Simulation summary

RPBE ΔSCF on r2SCAN+rVV10 geometries gives a surface Mo atom (bonded to H and 10 Mo; level with the adsorbate-free surface's top heavy atom) beside reacted Hf(MeCp)2Me(OMe) (rearranged) on uncovered (110) face of molybdenum (coverage 0.65 per nm²) (remark: its lab check passed, but had no case like this; other products may be lower) a core-level Mo 3d5/2 binding energy (from the Fermi level, calibrated to one measured line) of 227.71 eV and a core-level Mo 3d5/2 binding-energy shift (relative to the substrate's own line) of -0.19 eV.